| Formula | Case | Theory | Remark | Result |
|---|---|---|---|---|
| a-Sb8Se92 | - | r2SCAN+rVV10 | a learned potential made the glass; its conductivities tend to be high | minimum thermal conductivity κ_min at 300 K from the Cahill model 0.22 W/(m K); κ_min (Cahill-Pohl, high-T limit) 0.22 W/(m K); longitudinal elastic wave speed 1.95 km/s; shear wave velocity 1.03 km/s |
| a-(Al2O3)0.521(SiO2)0.347(Sc2O3)0.132 | - | r2SCAN | a learned potential made the glass | energy of formation -3.161 eV per atom |
| a-Ge48Te37S15 | - | r2SCAN+rVV10 | a learned potential made the glass | harmonic phonon specific heat at 500 K 0.282 J g⁻¹ K⁻¹; harmonic phonon specific heat at 600 K 0.284 J g⁻¹ K⁻¹ |
| amorphous Si3N4 | interstitial Na, mean over sites | r2SCAN | the same calculation in HSE06 failed its lab check in oxides; a learned potential made the glass | trap level Et − Ev (+/0) 2.12 eV |